{"formula": "α-cristobalite SiO2(101) with 4.9 single silanols per nm²", "case": "band of the rock of CH3 bonded to N (mixed with the antisymmetric N-C stretch of CH3 bonded to N; the 2nd highest in wavenumber of 3 such; one mode per cell) at the reacting site before the step O-Hf(C5H5)(NMe2)(OH)* + H2O → O-Hf(C5H5)(OH)2* + HNMe2 (earlier: HfCp(NMe2)3 binds at O-H and loses NMe2 as HNMe2, then H2O replaces the grafted group's NMe2 with OH, releasing HNMe2), 1.6 nm² cell", "xc": "rev-vdW-DF2", "remark": "not checked against measurements", "IR band intensity per simulation cell (electric field along the surface normal) [km/mol]": 2.8}